r2SCAN+U run on CoBaTlF6 (F-43m, #216) finished: magnetization M = 0.0 Bohr magnetons per atom